Calculated properties

Crystal  Space group  System  Functional  Energy difference ΔE with respect to the unstrained lattice [meV atom⁻¹]  Uniaxial stress σ (positive in tension) [GPa]
CsCdBr3 (cesium cadmium bromide)  #194  +1% uniaxial strain along [0001]  DFT-PBEsol  0.220  0.292
Na4AgCl5  #71  -0.5% uniaxial strain along [010]  DFT-PBE  0.121  -0.215